DFT results

Calculations on Cs$_{2}$K$_{2}$CdAs$_{2}$ (R-3m) with PBEsol yield a bulk modulus B$_{0}$ of 14 GPa. Calculations on a Li-on-Pd substitution (Li$_{\mathrm{Pd}}$) in MgRh$_{2}$PdB (P2/m) (on 1 of 6 sublattice sites) with PBEsol yield a ΔE$_{sub}$ of 0.16 eV.